Calculated properties

HSE06@PBE gives cubic RbZnF3 (-1% biaxial strain in the (110) plane) a computed direct band gap of 7.574 eV.
WC predicts that Ba2GaPO6 in Pmm2, #25 (remark: doubtful: it includes the strain energy of another functional's geometry) has an E_form of -2.4 eV atom⁻¹.
PET-OMAD-S (machine-learned potential) gives HfPbSi4N8 in Pm, #6 a lowest Γ-point phonon frequency excluding acoustic modes (imaginary reported as negative) of -93.05 1/cm.
DFT-r2SCAN predicts that HfZr2Ti3N6 (hafnium zirconium titanium nitride) in C2/m, #12 (-1% biaxial strain in the (001) plane) has an a-axis length of 9.796 angstrom, a length of lattice vector b of 4.387 angstrom, a unit-cell edge length c of 6.292 angstrom, a density ρ of 7.611 g/cm³, an average distance from each atom to its closest neighbor of 2.186 angstrom and a shortest N–X distance (X in the first shell) of 2.170 angstrom.
DFT-PBE gives Ge2SSe3 in C2, #5 (-1.6% uniaxial strain along [001]) an atomic volume of 28 Å3/atom.
DFT-PBEsol gives Li2FeNi3O8 (lithium iron nickel oxide) in R-3m, #166 (+3% uniaxial strain along [0001]) (remark: doubtful) an a-axis length of 5.618 angstrom, a unit-cell edge length c of 14.19 angstrom, a density ρ of 4.800 g/cm³, an average distance from each atom to its closest neighbor of 1.901 angstrom, a shortest Li–X distance (X in the first shell) of 1.938 angstrom and a longest Li–neighbour distance in the first coordination sphere of 1.965 angstrom.
MACE-MPA-0 (machine-learned potential) gives Ca2SbTaO6 in I4/m (remark: without LO-TO splitting) a highest phonon wavenumber at q = 0 (without LO–TO splitting) of 771 1/cm.
DFT-PBEsol gives Hf3W2N5 (hafnium tungsten nitride) in R-3m, #166 a density of states N(E) averaged over approximately EF ± 0.2 eV of 0.402 states/eV per atom.